Computed values

crystal  symmetry  case  theory  remark  result  expt.
ordered Ga<sub>0.75</sub>Al<sub>0.25</sub>P  P-43m  antisite phosphorus on the aluminum sublattice  DD-RSH-CAM  -  transition level above valence band (+2/+1) 1.36 eV; transition level below conduction band (+2/+1) 1.02 eV; transition level above valence band (+1/0) 1.45 eV; transition level below conduction band (+1/0) 0.93 eV; transition level above valence band (0/-1) 2.28 eV; transition level below conduction band (0/-1) 0.10 eV  -
TaSr<sub>2</sub>N<sub>3</sub>  Cmc2<sub>1</sub>  hydrogen interstitial defect  DD-RSH-CAM  -  transition level above valence band (+1/-1) 2.71 eV; transition level below conduction band (+1/-1) 1.17 eV  -
Ca<sub>6</sub>Sb<sub>2</sub>AsP  P2<sub>1</sub>/c  arsenic vacancy defect  r2SCAN+rVV10 with HSE06 band edges  -  transition level above valence band (+2/+1) 0.77 eV; transition level below conduction band (+2/+1) 0.93 eV; transition level above valence band (+1/0) 1.46 eV; transition level below conduction band (+1/0) 0.24 eV  -
CdSiAsP  I2<sub>1</sub>2<sub>1</sub>2<sub>1</sub>  indium atom occupying a cadmium lattice site  hybrid DFT (HSE06)  -  transition level above valence band (+1/0) 1.82 eV; transition level below conduction band (+1/0) 0.03 eV  -
triclinic magnesium pyroborate  -  silicon atom occupying a boron lattice site, Wyckoff position 2i (0.2, 0.68, 0.36)  hybrid DFT (HSE06)  -  transition level above valence band (+1/-1) 4.48 eV; transition level below conduction band (+1/-1) 2.70 eV  -
geikielite (MgTiO3)  R-3  Ni on Mg's site  r2SCAN with HSE06 band edges  further charges may be stable  transition level above valence band (+4/+2) 0.34 eV; transition level below conduction band (+4/+2) 4.97 eV; transition level above valence band (+2/+1) 1.57 eV; transition level below conduction band (+2/+1) 3.74 eV; transition level above valence band (+1/0) 1.65 eV; transition level below conduction band (+1/0) 3.66 eV  -
Bi<sub>2</sub>SrO<sub>6</sub>  P-31m  oxygen vacancy defect  r2SCAN with HSE06 band edges  -  transition level above valence band (+2/+1) 1.65 eV; transition level below conduction band (+2/+1) 1.12 eV; transition level above valence band (+1/0) 2.08 eV; transition level below conduction band (+1/0) 0.69 eV  -
β-silicon nitride  -  aluminum atom occupying a silicon lattice site  DD-RSH-CAM  further charges may be stable  transition level above valence band (0/-1) 1.41 eV; transition level below conduction band (0/-1) 5.50 eV  -
germanium-I  -  lithium interstitial defect  r2SCAN with HSE06 band edges  -  transition level above valence band (+1/0) 0.76 eV; transition level below conduction band (+1/0) 0.00 eV  Ge (Fd-3m): defect level below the conduction band 0.0093 eV (for Li, donor, interstitial, dilute limit), defect level below the conduction band 0.0093 eV (for Li, donor, interstitial)
InMg<sub>2</sub>AgS<sub>4</sub>  I-42m  strontium atom occupying a silver lattice site  hybrid DFT (HSE06)  further charges may be stable  transition level above valence band (+1/0) 2.76 eV; transition level below conduction band (+1/0) 0.06 eV  -
SnAg<sub>2</sub>Se<sub>3</sub>  Imm2  antisite tin on the silver sublattice  hybrid DFT (HSE06)  -  transition level above valence band (+1/0) 0.05 eV; transition level below conduction band (+1/0) 0.06 eV  -
ferroelectric lithium niobate  R3c  copper atom occupying a niobium lattice site  r2SCAN with HSE06 band edges  further charges may be stable  transition level above valence band (-2/-3) 2.65 eV; transition level below conduction band (-2/-3) 2.38 eV; transition level above valence band (-3/-4) 3.82 eV; transition level below conduction band (-3/-4) 1.21 eV  -